DFT results

[DFT-LDA] FeCo2In4 (I4/mmm, tetragonal) (remark: doubtful): density of states within about 0.4 eV of the Fermi level = 0.811 states/eV per atom, spin polarisation near the Fermi level = -17.92 %, largest spin moment on one atom = 1.514 μB
[HSE06 hybrid DFT] NiPt2Co (P4/mmm, tetragonal): density of states within about 0.4 eV of the Fermi level = 0.419 states/eV per atom, spin polarisation near the Fermi level = -51.38 %, largest spin moment on one atom = 2.414 μB
[r²SCAN+D3(BJ)+SOC] TiMo3S6Te2 (P3m1, trigonal): density of states within about 0.4 eV of the Fermi level = 0.174 states/eV per atom
[TPSS] NbPtS3Se (Pm, monoclinic): density of states within about 0.4 eV of the Fermi level = 0.416 states/eV per atom